Computed values

[harmonic transition-state theory on rev-vdW-DF2] reaction AlH(Cp)* → AlH* + (Cp)* on Al/Cu-terminated θ-CuAl2(101) (remark: this method missed its lab check on barriers; DFT didn't follow the whole path): log10 of the forward rate constant in s⁻¹ (200 °C) = 5.5, log10 of the forward rate constant in s⁻¹ (300 °C) = 6.6, log10 of the forward rate constant in s⁻¹ (400 °C) = 7.4, log10 of the backward rate constant in s⁻¹ (300 °C, per site at unit coverages) = 8.3
[r2SCAN] Mo-for-Si substitution at the (113) twin boundary of C54-TiSi2, 2.79 solute atoms nm⁻², cell setting with a shortest and c longest: shortest Mo-Si distance = 2.67 Å, shortest Mo-Ti distance = 2.68 Å, Bader charge of the Mo solute = 0.06 e, expansion normal to the boundary, relative to the clean one = 0.11 Å
[rev-vdW-DF2] N in-diffusion at Co/Si-terminated CoSi(100), 1.3 × 10¹⁴ N atoms/cm², from the preferred adsorption site to the preferred site up to 2.15 Å below the surface (remark: not checked against measurements): overall barrier (without zero-point energy) = 2.12 eV, zero-point correction to the barrier = -0.01 eV, rate prefactor (300 °C) = 4.9e+12 s⁻¹
[PBEsol on HSE06 geometries] monoclinic HfO2 in No. 14, complex of a Zr-on-Hf substitution and an In-on-Hf substitution, charge +1, spin 1, about C1 symmetry, nucleus: O with 2 Hf at 2.07 to 2.10 Å and 1 In at 2.08 Å, 2.77 Å from the atom with the most spin: isotropic ¹⁷O hyperfine coupling a = -3.89 MHz, axial ¹⁷O hyperfine coupling b (A∥ = a + 2b) = 4.40 MHz, quadrupole coupling eQVzz/h of ¹⁷O = -1.84 MHz, net spin on the atom (in its Voronoi cell) = 0.110 electrons
[PBEsol] InP in No. 216, ordered substitutional alloy with Mn occupying 1/8 of the In sites, In7MnP8 (F-43m), uncharged cell, stretched in the [111] direction with all other strains free to relax: true tensile stress (at 15% tensile strain) = 12.2 GPa, true tensile stress (at 17.5% tensile strain) = 13.0 GPa, true tensile stress (at 19.1% tensile strain) = 13.2 GPa, true tensile stress (at 20% tensile strain) = 13.2 GPa, true tensile stress (at 21.2% tensile strain) = 12.9 GPa, true tensile stress (at 22.5% tensile strain) = 12.4 GPa
[HSE06 on r2SCAN geometries] amorphous In-Ga-Zn oxide (In:Ga:Zn = 1:3:2), O atom (bonded to 2 Ga and 1 Zn; 2.55 Å from the defect) (the higher in coupling of 2 such) at interstitial H (charge -1; as H on metal; nearest metals Ga at 1.8 Å, In at 2.1 Å, Ga at 2.5 Å, Zn at 2.6 Å and Ga at 2.6 Å) (remark: such values missed their lab check; a learned potential made the glass; usually not the lowest form at this charge): quadrupole coupling C_Q of ¹⁷O = 6.00 MHz
[PBE0-D3(BJ)/SMD//B3LYP-D4] the aqueous cleavage of the Ge-Si bond of Ge(OH)2-Si on an edge of a ten-atom cage cut from silicon and capped with H, as on a (100) face, with Si elsewhere (a cluster model of SiGe) by HF2⁻, 3 further explicit waters, etchant at 1 mol/L, associative path (remark: this method missed its lab check): Gibbs energy of the product complex relative to the separated reactants (25 °C) = 25.7 kJ/mol
[r2SCAN] amorphous gallium zinc oxide with an atomic Ga:Zn ratio of 2:1, O atom (bonded to 3 Ga; 3.03 Å from the defect) at interstitial H (charge -1; as H on metal; nearest metals Ga at 1.6 Å, Zn at 2.5 Å, Zn at 3.0 Å, Zn at 3.1 Å and Zn at 3.2 Å) (remark: such values missed their lab check; a learned potential made the glass; usually not the lowest form at this charge): quadrupole coupling C_Q of ¹⁷O = 4.27 MHz, field-gradient asymmetry η = 0.69
[LAK on r2SCAN geometries] a-InGaZnO (In:Ga:Zn = 1:3:6), O atom (bonded to 1 Ga and 2 Zn; to 1 In, 1 Ga and 2 Zn without the defect; 3.04 Å from the defect) at an O vacancy holding one H (charge -1; as H on metal; the missing O was bonded to 1 In, 1 Ga and 2 Zn; nearest metals Zn at 1.9 Å, Zn at 2.0 Å, Ga at 2.0 Å, In at 2.2 Å and Zn at 2.8 Å) (remark: such values missed their lab check; a learned potential made the glass; it may ionize in a larger cell; metals trap two of the electrons, and in HSE06 such forms are almost never as stable as charge +1): quadrupole coupling C_Q of ¹⁷O = 4.69 MHz
[r2SCAN+rVV10 on rev-vdW-DF2 geometries] pristine Ag(111), ordered monolayer of the carboxylic acid C13H23F3O2 (R-COOH → RCOO* + ½ H2, R = 12,12,12-trifluorododecyl) (remark: not checked against measurements; a small difference, which magnifies errors): reaction energy per added molecule (on going from 3.47 to 3.97 per nm², negative if favourable) = -1.6 eV, reaction energy per added molecule (on going from 3.97 to 4.63 per nm², negative if favourable) = -1.5 eV
[RPBE//rev-vdW-DF2] reaction of 5 TiI4(g) with 23 SiH3N(CH3)2(g) to give Ti5Si3(s), 23 CH3NCH2(g), 20 SiH3I(g) and 16 H2(g) (remark: this method missed its lab check, putting depositions too far uphill): electronic reaction energy = 30.88 eV, reaction free energy with each gas at 1 bar (200 °C) = 6.30 eV, reaction free energy with each gas at 1 bar (300 °C) = 2.11 eV, reaction free energy with each gas at 1 bar (400 °C) = -2.09 eV
[r2SCAN] amorphous indium gallium oxide with an atomic In:Ga ratio of 1:5, O atom (bonded to 1 In and 2 Ga; 3.50 Å from the defect) at an O vacancy (charge +2; the missing O was bonded to 1 In and 2 Ga; nearest metals Ga at 2.4 Å, Ga at 2.6 Å, In at 2.6 Å, In at 3.0 Å and Ga at 3.1 Å) (remark: not checked against measurements; a learned potential made the glass; includes a lasting rearrangement of the glass; without the cell's charged background, about 0.2 eV higher per unit of positive charge; with the core hole its sign may differ): initial-state O 1s binding-energy shift (relative to its element's mean in the defect-free film) = -0.02 eV, initial-state O 1s binding-energy shift (relative to the same atom without the defect) = -0.46 eV
[r2SCAN] amorphous In-Ga-Zn oxide (In:Ga:Zn = 5:1:6), O atom (neighbours Zn at 1.97 Å (which has 4 O), In at 2.20 Å (3 O), In at 2.23 Å (6 O), In at 2.41 Å (6 O); 2.62 Å from the defect) at an O vacancy (charge 0; the missing O was bonded to 1 In and 2 Zn; nearest metals In at 1.3 Å, Zn at 1.7 Å, Zn at 2.7 Å, Zn at 2.8 Å and Zn at 3.2 Å) (remark: not checked against measurements; a learned potential made the glass; includes a lasting rearrangement of the glass; with the core hole its sign may differ): initial-state O 1s binding-energy shift (relative to its element's mean in the defect-free film) = 0.44 eV, initial-state O 1s binding-energy shift (relative to the same atom without the defect) = 0.36 eV
[transition-state theory on r2SCAN+rVV10] SiOCN glass (H atomic fraction 11%, model stoichiometry Si40O40N18C10H14), reaction Si-O + H2S → Si-SH + H-O of one molecule with one Si-O bond, single typical site: bond length 1.62 Å, Si under attack with 3 O and 1 N neighbors, departing O with 2 Si neighbors and a bond angle of 120° (remark: not checked against measurements; the glass is a bond-switching model; may be several orders of magnitude too high; the attacked bond doesn't fully break; no tunnelling or back reaction): log10 of the rate constant in s⁻¹ (once the molecule is beside the bond, 25 °C) = -41.8, log10 of the rate per bond in s⁻¹ (in equilibrium with the gas at 1 bar, 25 °C) = -42.7
[LAK on r2SCAN geometries] cubic BN (F-43m) with Ge on 6.25% of the N sites (5.3×10²¹ cm⁻³), periodic array of neutral dopants, at the undoped r2SCAN lattice, site symmetry -43m, no spin-orbit coupling (remark: not checked against measurements; another form is close in energy, and other methods may prefer it; its carriers are neither clearly free nor bound): shift of the conduction band edge on doping (aligned at the host's cores) = 0.057 eV, spectral weight kept by the conduction band edge = 93 %, share of the conduction band edge on Ge = 7.7 %, spin splitting of the conduction band edge (minority minus majority) = 0.067 eV
[rev-vdW-DF2] hydroxylated α-Al2O3(0001) with a bridging OH density of 15.3 nm⁻², band of the Al-O stretch of OH bonded to two Al (mixed with the symmetric Mo-F stretch of F bonded to Mo; 3 modes per cell) at the reacting site after the step O-H* + MoF6 → O-MoF5* + HF, cell area 1.4 nm² (remark: the product may have lower forms): mean length of the stretching bonds = 1.811 Å
[RPBE] a regular Hf-O bond near the interface of HfO2 on Si(001), 1.7 Å into the amorphous HfO2 from interface 1, the upper (001) face of Si against HfO2, total charge 0, reaction: among the atoms of Hf-O + HF, a step that breaks Si-O, O-Hf, O-H and Hf-F and forms Si-F, O-H and O-Hf (remark: one path at one site in one model; a more direct path may be much lower; an end point may not be fully relaxed; not checked against measurements): forward barrier = 2.25 eV, reverse barrier = 0.84 eV
[harmonic transition-state theory on r2SCAN+rVV10//rev-vdW-DF2] nitrogen loss from adsorbed HfNCl3 (HfNCl3* → HfCl3* + N*) on the Hf/N-terminated HfN(100) slab (remark: the same calculation in rev-vdW-DF2 missed its lab check on barriers; the saddle has no imaginary mode on a rigid slab; the barrier may be too low, as DFT didn't follow the whole path): log10 of the forward rate constant in s⁻¹ (200 °C) = -29.9, log10 of the forward rate constant in s⁻¹ (300 °C) = -22.5, log10 of the forward rate constant in s⁻¹ (400 °C) = -17.2, log10 of the backward rate constant in s⁻¹ (300 °C, per site at unit coverages) = 2.1
[HSE06] HfZrO4 in No. 7, complex of a Ti-on-Hf substitution and a Sc-on-Hf substitution, polar orthorhombic phase, Hf and Zr in alternate (001) planes, charge 0, spin 1/2, about C1 symmetry, nucleus: O with 1 Sc at 2.16 Å, 1 Ti at 2.16 Å, 1 Zr at 2.28 Å and 2 O at 2.40 to 2.48 Å, with the most spin (remark: a lower, rearranged state exists): principal ¹⁷O hyperfine value (smallest in size) = 67.5 MHz, principal ¹⁷O hyperfine value (middle in size) = 70.0 MHz, principal ¹⁷O hyperfine value (largest in size) = -288 MHz, core-polarization part of the isotropic ¹⁷O hyperfine coupling = 103 MHz
[HSE06 on r2SCAN+rVV10 geometries] wurtzite Al0.75Sc0.25N with Mg on 4.17% of the cation sites and Zr on 4.17% of the cation sites, stress-free, one quasi-random Al32Sc12Zr2Mg2N48 cell, lowest unconstrained path found for polarization reversal in 48 formula units (remark: not checked against measurements): switching barrier = 63.8 meV per formula unit
[transition-state theory on PBEsol] isolated Mg adatom on Ti(0001) at an A step (square microfacet) (remark: the same calculation in r2SCAN+rVV10 missed its lab check on barriers; only a scale, as the barrier is under 3 kT): rate per path of hopping along the step's foot (400 °C) = 2e+11 s⁻¹
[r2SCAN] amorphous indium zinc oxide with an atomic In:Zn ratio of 1:5, O atom (bonded to 4 Zn; 3.76 Å from the defect) at interstitial H (charge +1; as a hydroxyl; nearest metals Zn at 2.2 Å, Zn at 2.4 Å, Zn at 2.4 Å, Zn at 2.7 Å and In at 2.7 Å) (remark: not checked against measurements; a learned potential made the glass; includes a lasting rearrangement of the glass; without the cell's charged background, about 0.2 eV higher per unit of positive charge; with the core hole its sign may differ): initial-state O 1s binding-energy shift (relative to its element's mean in the defect-free film) = 0.77 eV, initial-state O 1s binding-energy shift (relative to the same atom without the defect) = 0.35 eV
[PBEsol on r2SCAN+rVV10 geometries] tetragonal (P4mm) PbTiO3(001) sandwiched between short-circuited Pt(001) electrodes, 17 cation planes thick, ending in PbO, fcc Pt strained to fit the film, abrupt single-domain model, with Ba in place of all the outermost cations at its top interface, at the top electrode (remark: the same calculation in r2SCAN+rVV10 missed its lab check; carriers spilled into the film in r2SCAN+rVV10, so barriers and fields reflect a pinned band edge, not the interface; includes any change in the interface's bonding): change in the electron barrier on polarization switching (pointing away from the electrode minus toward it) = 1.41 eV
[LAK ΔSCF on r2SCAN geometries] amorphous In-Zn oxide (In:Zn = 1:3), nearest metal to an H on metal at interstitial H (charge -1) (remark: not checked against measurements; a learned potential made the glass; some sites may ionize in a larger cell; some sites aren't minima in HSE06; some sites include a lasting rearrangement of the glass; most sites probably have a lower form): scatter (1σ) of the core-level Zn 2p binding-energy shift (over 26 sites where that is Zn) = 0.26 eV
[HSE06 on r2SCAN geometries] GaN (P63mc) with P on 6.25% of the N sites (2.7×10²¹ cm⁻³), periodic array of neutral dopants, at the undoped r2SCAN lattice, no spin-orbit coupling (remark: not checked against measurements): number of free carriers per dopant in the host's bands = 0.00, calculated band gap of the undoped host = 3.199 eV, calculated gap between the doped cell's filled and empty bands (at the sampled k-points) = 2.380 eV
[r2SCAN with a full core hole] amorphous In-Ga-Zn oxide (In:Ga:Zn = 10:1:1), O atom (neighbours Ga at 1.88 Å (which has 4 O), In at 2.10 Å (6 O), In at 2.25 Å (5 O), Zn at 2.44 Å (5 O); 3.33 Å from the defect) at an O vacancy (charge +2; the missing O was bonded to 3 In and 1 Ga; nearest metals Ga at 2.0 Å, In at 2.3 Å, In at 2.4 Å, In at 2.9 Å and In at 3.5 Å), 1 eV broadening, energy scale calibrated to ZnO's measured peak (remark: such values missed their lab check; a learned potential made the glass; includes a lasting rearrangement of the glass): onset of the O K-edge absorption (where the cross-section reaches 0.25 Mb) = 531.75 eV, centroid of the O K-edge absorption (over 528 to 548 eV) = 538.16 eV, peak energy of the O K-edge absorption (1st of 3 peaks) = 533.7 eV, peak energy of the O K-edge absorption (2nd of 3 peaks) = 535.0 eV, peak energy of the O K-edge absorption (3rd of 3 peaks) = 537.4 eV
[r2SCAN+rVV10] amorphous HfOF2, ligand transfer F* + Al(CH3)3 → CH3* + AlF(CH3)2, which hands CH3 to a top Hf atom (originally bonded to 6 F), 1.39 nm² cell (remark: this method missed its lab check on barriers; a higher saddle may lie on the way; a more strongly bound state lies off this path; one site of one small amorphous model; the barrier may be largely the molecule's release from another site): overall barrier (largest rise from any state to a later one, desorption included) = 2.04 eV
[B2GP-PLYP-D3(BJ)//ωB97X-D3(BJ)] gas-phase dissociation LaCl3(NMe3) → LaCl3 + NMe3 (remark: not checked against measurements): bond dissociation energy at 0 K = 1.65 eV
[harmonic transition-state theory on rev-vdW-DF2] reaction Si3H8* → SiH3SiH2* + SiH3* on Ru/Si-terminated CsCl-type RuSi(110) precovered with 2.1 tmm per nm², 0.97 nm² cell, tmm: trimethylenemethane (remark: this method missed its lab check on clean surfaces' barriers; an adsorbate has partly split; it may split as it lands; the barrier may be far too high, as the path may not begin at the reactant's lowest pose; the layer rearranges into a higher form than its reference, and a lower one may exist): log10 of the forward rate constant in s⁻¹ (200 °C) = -7.1, log10 of the forward rate constant in s⁻¹ (300 °C) = -3.4, log10 of the forward rate constant in s⁻¹ (400 °C) = -0.8
[ωB97M-V/SMD//B3LYP-D4] water attack on cluster-modeled SiO2 (Si(OSiH3)(OH)2-OSiH3) with Si-O bond rupture in aqueous solution, 4 additional explicit water molecules, pure water, associative mechanism (remark: this method missed its lab check): electronic energy of the reactant complex relative to the separated reactants = -48.9 kJ/mol, electronic energy of the first transition state relative to the separated reactants (Si-O forms) = -14.1 kJ/mol, electronic energy of the first intermediate relative to the separated reactants (adduct) = -16.7 kJ/mol, electronic energy of the second transition state relative to the separated reactants (2 H transfers) = 9.9 kJ/mol, electronic energy of the second intermediate relative to the separated reactants (adduct) = -1.4 kJ/mol, electronic energy of the third transition state relative to the separated reactants (H transfer) = 5.3 kJ/mol
[BEEF-vdW + harmonic transition-state theory on rescaled rev-vdW-DF2 geometries and vibrations] B in-diffusion at Al/Rh-terminated RhAl(110), 1.3 B atoms/nm², from the lowest-energy site within 2.15 Å below the surface to the lowest-energy site at a depth of 2.15–4.3 Å (remark: not checked against measurements): log10 of the rate constant in s⁻¹ (200 °C) = -10.4, log10 of the rate constant in s⁻¹ (300 °C) = -6.3, log10 of the rate constant in s⁻¹ (400 °C) = -3.4
[r2SCAN+rVV10] Pt monomer at a close-packed step on Nb(110) (remark: this method missed its lab check on metal adatoms; the slab's magnetism may be an artefact): adsorption energy at the step's foot, from the free atom (negative if bound) = -7.610 eV